amorphous Co80B14C6 by r2SCAN (remark: a learned potential made the glass) → density 8.390 g/cm³, mean coordination 11.9, mean bond length 2.399 Å, formation energy 0.116 eV/atom